compound  space group  method  result  experiment
monoclinic FeGe2I6  C2/m, #12  r²SCAN+rVV10  maximum atomic magnetic moment μ_max 3.36 Bohr magnetons; magnetization 0.15 T; E(lowest non-FM order) − E(FM) 1 meV per magnetic atom  -
monoclinic Ag2CuK3P2  C2/m, #12  HSE06  ΔHf -0.4 eV/atom  -
TmBe2Ge2  I4/mmm  r²SCAN  average volume per atom 15 Å³/atom  -
trigonal F6KNaTh  P-3, #147  r²SCAN  ρ_calc 5.03 g cm⁻³; signed distance to the hull of all other phases (positive above) -7 meV per atom; E_coh 5.33 eV/atom  density = 4.985 g/cm³ (single crystal, calculated from X-ray cell, X-ray diffraction)